First-principles data

NaLiBi2 (space group P4/mmm) by DFT-PBEsol -> resistivity ρ at 300 K 15 uOhm cm
YCo2Ge2 (space group I4/mmm) by DFT-PBEsol -> resistivity ρ at 300 K 17 uOhm cm
NbPdAu intermetallic (space group Imm2) by DFT-PBEsol -> resistivity ρ at 300 K 19 uOhm cm
K$_4$Cl (potassium chloride) (space group P-3m1) by DFT-PBEsol -> resistivity ρ at 300 K 12 uOhm cm
B2 PdBe (space group Pm-3m) by DFT-r2SCAN -> resistivity ρ at 300 K 10 uOhm cm
CaMoB$_4$ (calcium molybdenum boride) (space group P6/mmm) by DFT-r2SCAN -> resistivity ρ at 300 K 15 uOhm cm
Na$_2$TaN$_2$ (sodium tantalum nitride) (space group P-3m1) by DFT-PBEsol -> resistivity ρ at 300 K 23 uOhm cm
Zr$_4$CON$_2$ (space group I4/mmm) by DFT-PBEsol -> resistivity ρ at 300 K 15 uOhm cm
cobalt ditelluride (CoTe$_2$) (space group R-3m) by DFT-r2SCAN -> resistivity ρ at 300 K 43 uOhm cm
Zr$_6$RuBi$_2$ intermetallic (space group P-62m) by DFT-PBEsol -> resistivity ρ at 300 K 122 uOhm cm
PtPb (space group P63/mmc) by DFT-r2SCAN -> resistivity ρ at 300 K 16 uOhm cm
D022 tantalum trialuminide (space group I4/mmm) by DFT-PBEsol -> resistivity ρ at 300 K 24 uOhm cm [experiment: resistivity = 141.9 μΩ cm]
TlTaSe$_2$ (thallium tantalum selenide) (space group P-6m2) by DFT-PBEsol -> resistivity ρ at 300 K 107 uOhm cm
ThSbSe (space group P4/nmm) by DFT-PBEsol -> resistivity ρ at 300 K 15 uOhm cm
La2Ni2I (space group Ama2) by DFT-r2SCAN -> resistivity ρ at 300 K 155 uOhm cm
Ti$_2$SiC MAX phase by DFT-r2SCAN -> resistivity ρ at 300 K 18 uOhm cm